Calculated properties

Task: estimate the DFT (PBEsol) result for Nb2W3Mo4 in P-3m1 (under biaxial strain of +1% in the (0001) plane).
Answer: volume 16.0 Å³/atom

Q: What does SOGGA11 give for Mg2TaIn in P4/mmm (remark: without LO-TO splitting)?
A: The highest zone-center phonon frequency is 273 cm-1.

Q: What does DFT (PBEsol) give for HgZn4Se2Te3 in R3m (+1.2% uniaxial strain along [11-20])?
A: The energy relative to the unstrained cell is 0.590 meV/atom and the uniaxial stress, positive in tension is 0.633 GPa.

Q: What does r2SCAN meta-GGA give for Nb2Fe3Co in R-3m (remark: doubtful)?
A: The shear modulus (Hill average) is 90.50 GPa, the Young's modulus (Hill average) is 231.8 GPa, the elastic constant C11 is 288.2 GPa, the elastic constant C12 is 107.3 GPa, the elastic constant C13 is 118.5 GPa and the elastic constant C33 is 325.4 GPa.

Q: What does HSE06 hybrid DFT give for Zn2PbSeS3 in Cm?
A: The calculated smallest direct gap is 1.504 eV and the hole mass (harmonic mean over directions) is 0.363 m_e.

Q: What does DFT-LDA give for PtNi2Ga in I-4m2?
A: The net magnetic moment is 0.00 μB/atom.

Task: estimate the MACE-MPA-0 (machine-learned potential) result for ordered Zr2NTe0.5Se0.5 in P-6m2.
Answer: volume 17.1 Å³/atom

Q: What does PET-OMAD-S (machine-learned potential) give for ZrNb3CN3 in Amm2?
A: The volume is 11.0 Å³/atom.